Computed values

Q: What does HSE06 give for an O atom (bonded to 1 Zn at 1.98 Å and 2 Hf at 1.98 to 2.08 Å; 2.8 Å from the defect's centre; 1.0 Å into the amorphous HfO2 from the interface) at an O vacancy with added 2 F (charge 0; 1.4 Å into the amorphous InGa3Zn2O8 from the interface) in a stack of amorphous HfO2 on amorphous InGa3Zn2O8 (remark: one small model of the interface; includes a wider rearrangement of the stack)?
A: The ground-state intrinsic atomic orbital charge q_IAO of O is -0.90 e.

Q: What does r²SCAN molecular dynamics give for a recoiling O atom in InGaZnO4 (layered, Ga/Zn-ordered structure, axes b < a < c, bonded to 2 Ga and 2 Zn, 182-atom cell at 0 K, kicked along [0.73 1 0.09], 38° from pointing at a bonded neighbour, on a line that passes 0.5 Å from the O atom 3.2 Å ahead, one trajectory after a recoil of 15.7 eV) (remark: may be off, as a trajectory didn't conserve energy well)?
A: The recoil atom kinetic energy after 313.27 fs is 0.01 eV and the recoil atom kinetic energy after 470.76 fs is 0.14 eV.

Task: estimate the transition-state theory on rev-vdW-DF2//r²SCAN+rVV10 result for the ligand transfer F* + Al(CH3)2(OCH3) → OCH3* + AlF(CH3)2, which hands OCH3 to a top La atom (originally bonded to 9 F) on (0001) surface of LaF3 (simulation cell with a 1.33 nm² cross-section parallel to the surface) (remark: r2SCAN+rVV10 missed its lab check on barriers; a higher saddle may lie on the way; a lower path may exist; other bonds change too; the products lie above the transition state).
Answer: log10 of the first-order rate constant in s⁻¹ for reaction of the adsorbed reactant at 150 °C -1.5, log10 of the first-order rate constant in s⁻¹ for reaction of the adsorbed reactant at 250 °C 1.1 and log10 of the first-order rate constant in s⁻¹ for reaction of the adsorbed reactant at 350 °C 2.9

Task: estimate the HSE06 ΔSCF on r²SCAN+rVV10 geometries result for a C atom (bonded to 2 H, O and C) of intact adsorbed EtOH on clean Si(111) 2×2, adatom/rest-atom reconstructed (θ = 0.65 nm⁻²) (remark: the real surface's full reconstruction is left out; less sure, as electrons probably drifted into a level that the hole pulls down).
Answer: C 1s binding energy (referenced to the vacuum level of the adsorbate-free surface, calibrated to one measured line) 292.60 eV